First-principles data

DFT (PBEsol) gives Co2In3MnS8 (R-3m) a reflectance at 589 nm of 31.78 %, a real part of the complex refractive index at 589 nm of 2.790, an optical constant k at λ = 589 nm of 1.412, a real part of the complex refractive index at 193 nm of 2.047 and an optical constant k at λ = 193 nm of 1.756.
DFT (PBEsol) predicts that CaFe7O12 (Im-3) (remark: not the ground state; doubtful) has a reflectance at 589 nm of 37.70 %, an optical constant k at λ = 589 nm of 1.963 and an optical constant k at λ = 193 nm of 1.478.
HSE06+BSE gives MgTe (P4_2/mnm) (uniaxial strain ε = -0.5% along [100]) a reflectance at 589 nm of 21.54 % and a real part of the complex refractive index at 589 nm of 2.732.
DFT (r2SCAN) predicts that Hf2NiPdSi4 (Pm) has a reflectance at 589 nm of 53.14 %, a real part of the complex refractive index at 589 nm of 3.453, an optical constant k at λ = 589 nm of 3.106, a real part of the complex refractive index at 193 nm of 1.741 and an optical constant k at λ = 193 nm of 2.498.
vdW-DF2 predicts that F6K2Mo (P-3m1) has a reflectance at 589 nm of 5.702 %, a real part of the complex refractive index at 589 nm of 1.627, an optical constant k at λ = 589 nm of 0.001, a real part of the complex refractive index at 193 nm of 1.508 and an optical constant k at λ = 193 nm of 0.667.
DFT (PBEsol) gives Au2GeSrTe4 (I222) a reflectance at 589 nm of 47.04 %, a real part of the complex refractive index at 589 nm of 3.790, an optical constant k at λ = 589 nm of 2.384, a real part of the complex refractive index at 193 nm of 1.118 and an optical constant k at λ = 193 nm of 1.978.
SOGGA predicts that FeNiSe (P-3m1) has a reflectance at 589 nm of 49.78 %, a real part of the complex refractive index at 589 nm of 2.736, an optical constant k at λ = 589 nm of 2.799, a real part of the complex refractive index at 193 nm of 1.853 and an optical constant k at λ = 193 nm of 1.691.
mBEEF gives epsilon-Fe2N-type CW2 a reflectance at 589 nm of 51.81 %, a real part of the complex refractive index at 589 nm of 3.401, an optical constant k at λ = 589 nm of 2.977, a real part of the complex refractive index at 193 nm of 2.240 and an optical constant k at λ = 193 nm of 2.282.
DFT (r2SCAN) gives CuO3V (Im-3) (remark: doubtful: two programs disagree under PBEsol) a reflectance at 589 nm of 32.60 %, an optical constant k at λ = 589 nm of 1.621 and an optical constant k at λ = 193 nm of 1.123.
v2-sregTM predicts that As3Ga2In2N (P3m1) has a reflectance at 589 nm of 32.30 %, a real part of the complex refractive index at 589 nm of 3.538, an optical constant k at λ = 589 nm of 0.560, a real part of the complex refractive index at 193 nm of 1.349 and an optical constant k at λ = 193 nm of 2.424.
DFT (PBEsol) predicts that Sr6CTeCl6 (P4/mmm) has a reflectance at 589 nm of 12.97 %, a real part of the complex refractive index at 589 nm of 1.973, an optical constant k at λ = 589 nm of 0.478, a real part of the complex refractive index at 193 nm of 2.014 and an optical constant k at λ = 193 nm of 0.949.
DFT (r2SCAN) predicts that Pd2Cu2Sn (C2/m) (+3% biaxial strain in the (001) plane) has a reflectance at 589 nm of 55.66 %, a real part of the complex refractive index at 589 nm of 1.702, an optical constant k at λ = 589 nm of 2.837, a real part of the complex refractive index at 193 nm of 1.502 and an optical constant k at λ = 193 nm of 1.795.
DFT (r2SCAN) predicts that AsTeY (Pnma) (remark: doubtful) has a reflectance at 589 nm of 42.02 % and an optical constant k at λ = 589 nm of 1.842.
DFT (r2SCAN) predicts that Pt5Au (Cmmm) has a reflectance at 589 nm of 75.21 %, a real part of the complex refractive index at 589 nm of 2.002, a real part of the complex refractive index at 193 nm of 1.556 and an optical constant k at λ = 193 nm of 1.252.
DFT (r2SCAN) gives AgCuO4Te (I-4) a reflectance at 589 nm of 10.04 %, a real part of the complex refractive index at 589 nm of 1.737, a real part of the complex refractive index at 193 nm of 1.592 and an optical constant k at λ = 193 nm of 0.837.
DFT (r2SCAN) predicts that Ag3Pt4Sn (I4/mmm) ((110) biaxial strain, ε = +2.4%) has a reflectance at 589 nm of 58.91 %, a real part of the complex refractive index at 589 nm of 2.567, an optical constant k at λ = 589 nm of 3.502 and an optical constant k at λ = 193 nm of 1.671.
hybrid DFT (HSE06) gives AgO8S2Sc (C2/m) a reflectance at 589 nm of 5.958 %, a real part of the complex refractive index at 589 nm of 1.646, an optical constant k at λ = 589 nm of 0.000, a real part of the complex refractive index at 193 nm of 1.963 and an optical constant k at λ = 193 nm of 0.126.
HSE06+BSE predicts that LaO6Sn2Ta (R-3) has a reflectance at 589 nm of 18.86 % and a real part of the complex refractive index at 589 nm of 2.535.
DFT (r2SCAN) predicts that C4HfNbSi2 (P3m1) has a reflectance at 589 nm of 28.01 %, a real part of the complex refractive index at 589 nm of 2.932, an optical constant k at λ = 589 nm of 0.910, a real part of the complex refractive index at 193 nm of 2.804 and an optical constant k at λ = 193 nm of 2.130.
DFT (PBEsol) predicts that Y2ScBN4 (I-4m2) has a reflectance at 589 nm of 31.28 %, a real part of the complex refractive index at 589 nm of 3.067, an optical constant k at λ = 589 nm of 1.145, a real part of the complex refractive index at 193 nm of 2.152 and an optical constant k at λ = 193 nm of 1.627.
r2SCAN+D3(BJ) gives HfNbSe6Zr (R3) a reflectance at 589 nm of 35.76 %, a real part of the complex refractive index at 589 nm of 2.374, an optical constant k at λ = 589 nm of 1.843, a real part of the complex refractive index at 193 nm of 1.851 and an optical constant k at λ = 193 nm of 2.111.
DFT (PBEsol) predicts that BaCa3O12 (C2) has a reflectance at 589 nm of 10.60 %, a real part of the complex refractive index at 589 nm of 1.965, an optical constant k at λ = 589 nm of 0.000, a real part of the complex refractive index at 193 nm of 2.179 and an optical constant k at λ = 193 nm of 0.538.
DFT (r2SCAN) predicts that Ga4S4SeTe (C2/m) has a reflectance at 589 nm of 53.89 %, a real part of the complex refractive index at 589 nm of 3.203, an optical constant k at λ = 589 nm of 3.181, a real part of the complex refractive index at 193 nm of 1.492 and an optical constant k at λ = 193 nm of 2.105.
DFT (PBEsol) gives Au6GeRb2Sn (R3m) a reflectance at 589 nm of 44.21 %, a real part of the complex refractive index at 589 nm of 2.914, an optical constant k at λ = 589 nm of 2.361 and an optical constant k at λ = 193 nm of 1.438.
DFT (PBEsol) predicts that GeSe2 (Pbcn) has a reflectance at 589 nm of 48.79 %, a real part of the complex refractive index at 589 nm of 4.069, an optical constant k at λ = 589 nm of 2.468, a real part of the complex refractive index at 193 nm of 1.132 and an optical constant k at λ = 193 nm of 2.197. When GeSe2 (phase not stated) is measured, the refractive index is 2.83 (at 589 nm, middle principal value).
rVV10 gives Ge2MoSi4Ta2 (C2) (external pressure of 6 GPa) a reflectance at 589 nm of 54.08 %, a real part of the complex refractive index at 589 nm of 5.236, an optical constant k at λ = 589 nm of 2.593, a real part of the complex refractive index at 193 nm of 1.828 and an optical constant k at λ = 193 nm of 3.625.
DFT (PBEsol) predicts that C6Si3Ti2V (P3m1) (uniaxial strain ∥ [11-20]: +2%, transverse dimensions constant) has a reflectance at 589 nm of 42.84 %, a real part of the complex refractive index at 589 nm of 4.255, an optical constant k at λ = 589 nm of 1.470, a real part of the complex refractive index at 193 nm of 2.012 and an optical constant k at λ = 193 nm of 1.745.
HSE06+BSE gives F5GaSn (C2/c) a reflectance at 589 nm of 9.187 % and a real part of the complex refractive index at 589 nm of 1.870.
r2SCAN+D3(BJ) gives 1T-Se2Ti (P-3m1) (uniaxial strain ε = -1.5% along [1-100]) a reflectance at 589 nm of 37.38 %, a real part of the complex refractive index at 589 nm of 2.063, an optical constant k at λ = 589 nm of 1.948, a real part of the complex refractive index at 193 nm of 1.089 and an optical constant k at λ = 193 nm of 1.652. In the lab, unstrained Se2Ti (P-3m1) shows a refractive index of 5.92.
DFT (r2SCAN) predicts that Pt2Cu3Au3 (P2/m) (P2/m order with 67% unlike pairs) has a reflectance at 589 nm of 67.08 %, a real part of the complex refractive index at 589 nm of 1.818, an optical constant k at λ = 589 nm of 3.762 and an optical constant k at λ = 193 nm of 1.551.
DFT (PBEsol) gives AgAl5CuPt (P4mm) a reflectance at 589 nm of 75.58 %, a real part of the complex refractive index at 589 nm of 2.345, an optical constant k at λ = 589 nm of 5.217 and an optical constant k at λ = 193 nm of 1.868.
MS0 predicts that Si2Ta (Pnma) (constrained to the MoSi2 lattice) has a reflectance at 589 nm of 37.28 %, a real part of the complex refractive index at 589 nm of 3.297, an optical constant k at λ = 589 nm of 1.600, a real part of the complex refractive index at 193 nm of 2.511 and an optical constant k at λ = 193 nm of 3.486. In experiments on unstrained Si2Ta (P6222), the refractive index is 3.607.